LDA run on Sn2F3Cl (space group P213), V_Cl× center, 24 atoms per supercell, pure elements as reference (remark: doubtful: it includes the strain energy of another functional's geometry) finished: formation enthalpy = 3.71 eV
rVV10 run on BSe (space group P-3m1), sheet, 3 layers finished: VBM depth below vacuum = 5.22 eV